Calculated properties

| compound | system | method | remark | Ec,int from the path's maximum slope, forward direction [MV/cm] | backward-switching intrinsic Ec, from the steepest gradient of the energy–polarization path [MV/cm] |
|---|---|---|---|---|---|
| tin-doped HfO2 in the polar Pca2_1 phase, Sn on 18.8% of cation sites | fully relaxed, one Hf26Sn6O64 SQS, uniform shift-across (SA) switching path through Pbcm, O passing through the cation planes | DFT-PBEsol | the same calculation in r2SCAN+rVV10 missed its lab check; real films switch at far lower fields | 16.6 | 16.6 |